[B3LYP-D4/C-PCM with no outer waters] triply charged cation [Cr(C2H8NO)(OH)(H2O)4]³⁺ in water, octahedral, quartet, ligand bound by 1 alcohol OH, protonated at amine N and coordinated alcohol O; ligand, in any protonation state: ethanolamine: interatomic distance between Cr and the ligand's alcohol OH = 2.013 angstrom, r(Cr-OH) = 1.867 angstrom, shortest Cr–OH2 bond length = 2.014 angstrom, longest Cr–OH2 bond length = 2.067 angstrom